At the r2SCAN level, an O atom (bonded to 2 Ga and 1 Zn at 1.86 to 1.90 Å) in amorphous InGaZnO4 of low density (5.53 g/cm³) (defect-free, quenched sample 6) (remark: such values missed their lab check; a learned potential made the glass) shows a nuclear quadrupole coupling constant C_Q of ¹⁷O of 4.76 MHz and a η (EFG) of 0.66.